RPBE run on C diffusion along the (21-31) twin boundary in hcp Ru (remark: the same calculation in r2SCAN missed its lab check) finished: segregation energy, E_seg, with respect to the most stable bulk site in Ru (negative for attraction) = -1.26 eV
DFT-r2SCAN run on Cu interface diffusion at the Ru(0001) ∥ TiN(111) CSL interface (N termination), commensurate 16:13 interface supercell, rotated 13.9°, TiN strained 0.3%/0.3% (remark: this method missed its lab check; an idealized interface; not relaxed in its magnetic state) finished: segregation energy, E_seg, with respect to the most stable bulk site in Ru (negative for attraction) = -0.79 eV